Computed values

Compound & Space group & Method & Result \\
\hline
TaCuSi & Imma & r2SCAN & mean Bader basin volume (Ta) 14.8 Å³; mean Bader basin volume (Cu) 11.6 Å³; mean Bader basin volume (Si) 13.6 Å³ \\
K₃Y₃PuSe₈ & R3̄m, #166 & r2SCAN+rVV10 & mean Bader basin volume (K) 21.8 Å³; mean Bader basin volume (Y) 15.2 Å³; mean Bader basin volume (Pu) 20.1 Å³; mean Bader basin volume (Se) 39.5 Å³ \\
Sc(NH₃)₂Br₃ & P1̄, #2 & r2SCAN+rVV10 & mean Bader basin volume (Sc) 9.9 Å³; mean Bader basin volume (N) 16.3 Å³; mean Bader basin volume (H) 3.9 Å³; mean Bader basin volume (Br) 38.1 Å³ \\
CdGa2TeSe3 & P1 & r2SCAN+rVV10 & mean Bader basin volume (Cd) 22.1 Å³; mean Bader basin volume (Ga) 15.5 Å³; mean Bader basin volume (Te) 38.7 Å³; mean Bader basin volume (Se) 32.7 Å³ \\
Ag₂HfTe₃ & P2₁/m, #11 & r2SCAN+rVV10 & mean Bader basin volume (Ag) 20.7 Å³; mean Bader basin volume (Hf) 15.3 Å³; mean Bader basin volume (Te) 38.0 Å³ \\
CsLiGaI₃ & P2₁/m, #11 & r2SCAN+rVV10 & mean Bader basin volume (Cs) 40.2 Å³; mean Bader basin volume (Li) 4.2 Å³; mean Bader basin volume (Ga) 25.1 Å³; mean Bader basin volume (I) 54.8 Å³ \\
YTaN₂ & Pnma, #62 & r2SCAN & mean Bader basin volume (Y) 12.3 Å³; mean Bader basin volume (Ta) 13.1 Å³; mean Bader basin volume (N) 12.4 Å³ \\
La₆BiAs₃Te₂ & C2/m, #12 & r2SCAN+rVV10 & mean Bader basin volume (La) 23.9 Å³; mean Bader basin volume (Bi) 44.7 Å³; mean Bader basin volume (As) 36.4 Å³; mean Bader basin volume (Te) 42.6 Å³ \\
Cu2ZrIn & P63/mmc & r2SCAN & mean Bader basin volume (Cu) 15.7 Å³; mean Bader basin volume (Zr) 15.1 Å³; mean Bader basin volume (In) 20.3 Å³ \\
Ba₄Rh₃NbO₁₂ & R3̄m, #166 & r2SCAN & mean Bader basin volume (Ba) 21.7 Å³; mean Bader basin volume (Rh) 10.6 Å³; mean Bader basin volume (Nb) 8.9 Å³; mean Bader basin volume (O) 12.1 Å³ \\
Cs3Sr2CaBr9 & P-3m1 & r2SCAN+rVV10 & mean Bader basin volume (Cs) 44.3 Å³; mean Bader basin volume (Sr) 18.3 Å³; mean Bader basin volume (Ca) 13.2 Å³; mean Bader basin volume (Br) 44.8 Å³ \\
BiNiTe & P3m1, #156 & r2SCAN+rVV10 & mean Bader basin volume (Bi) 27.8 Å³; mean Bader basin volume (Ni) 13.8 Å³; mean Bader basin volume (Te) 29.1 Å³ \\
C₂₂H₂₀N₂O₃ & P1, #1 & r2SCAN+rVV10 & mean Bader basin volume (C) 10.5 Å³; mean Bader basin volume (H) 6.6 Å³; mean Bader basin volume (O) 15.7 Å³; mean Bader basin volume (N) 8.5 Å³ \\
Sr₃Pd₂Al₉ & Immm, #71 & r2SCAN & mean Bader basin volume (Sr) 18.7 Å³; mean Bader basin volume (Pd) 29.0 Å³; mean Bader basin volume (Al) 20.1 Å³ \\
Rb₂TeBr₂Cl₄ & I4/m, #87 & r2SCAN+rVV10 & mean Bader basin volume (Rb) 28.5 Å³; mean Bader basin volume (Te) 17.6 Å³; mean Bader basin volume (Br) 37.3 Å³; mean Bader basin volume (Cl) 32.2 Å³ \\
Li₃Gd(BO₃)₂ & P2₁/c, #14 & r2SCAN & mean Bader basin volume (Li) 3.0 Å³; mean Bader basin volume (Gd) 14.1 Å³; mean Bader basin volume (B) 1.6 Å³; mean Bader basin volume (O) 16.5 Å³ \\